Crystal, Space group, Functional, Conduction-band effective mass [mₑ]
SrZrO3, P4mm, GGA-PBEsol, 0.58